| Formula | Symmetry | Functional | Result |
|---|---|---|---|
| monoclinic Na3ErBi2Se6 | C2/m, #12 | r²SCAN+rVV10 | effective mass of holes at 4° to the a-axis 0.28 m_0; effective mass of holes in the b direction 0.82 m_0; effective hole mass along a direction tilted 4° from the normal to the a–b plane 1.5 m_0 |
| V5Ir4Pd | P4/mmm | DFT-r2SCAN | partial DOS of V 3d states at E_F per eV and V atom 1.27; partial DOS of Ir 5d states at E_F per eV and Ir atom 0.47; partial DOS of Pd 4d states at E_F per eV and Pd atom 0.16 |